Simulation summary

We ran MEAM (force field) on CrFe5Ni [R3m, No. 160] and found that its volume is 11.7 Å³ per atom.
When CrV3P4 [Pm, No. 6] (under biaxial strain of -2% in the (001) plane) is calculated with vdW-DF-cx, the calculated band gap is 0.00 eV.
When In2PAs [P3m1, No. 156] is calculated with TASK, the calculated band gap is 1.14 eV.
When Ti3Al7 [C2/m] (-1.2% biaxial strain in the (001) plane) is calculated with r²SCAN, the density of states within about 0.2 eV of the Fermi level is 0.442 states/eV per atom, the energy relative to the unstrained cell is 3.946 meV/atom and the mean in-plane stress, positive in tension is -3.214 GPa.
We ran B1WC on Se3S [P1, No. 1] and found that its calculated band gap is 2.40 eV.
We ran GGA-PBEsol on CuCr5Se8 [F-43m] (-1.2% biaxial strain in the (001) plane) and found that its volume is 19.5 Å³ per atom.
We ran r²SCAN on W2Cu [P6_3/mmc, No. 194] and found that its volume is 14.5 Å³ per atom.
We ran HSE on TlSnSbBr6 [P312, No. 149] (under biaxial strain of -2.4% in the (0001) plane) and found that its strain normal to the (0001) plane is 3.968 %.